{"compound": "Hf3Ga2", "space_group": "Cmmm", "method": "DFT (r2SCAN)", "volume [Å³/atom]": 19}
{"compound": "NaMnPO4·H2O", "space_group": "P21", "method": "r2SCAN+U+rVV10", "volume [Å³/atom]": 10}